gaseous Ti(GeH3)Cl3⁻, doublet, anion of: trichloro(germyl)titanium | ωB97X-D3(BJ) | largest Cl-Ti-Ge angle 106 degrees